a-Hf0.6Ti0.4O2 by r²SCAN with HSE06's shift (remark: a learned potential made the glass) => computed optical band gap E_g from the Tauc plot 4.30 eV, refractive index (633 nm) 2.201
a-Hf0.64Mg0.3La0.06O1.67 by r²SCAN with HSE06's shift (remark: a learned potential made the glass) => computed optical band gap E_g from the Tauc plot 5.64 eV, refractive index (633 nm) 1.985